DFT results

## MgZnO2 [P-4m2]
DFT (LDA) results
energy of mixing from ZnO and MgO in the F-43m structure: -12.40 meV/atom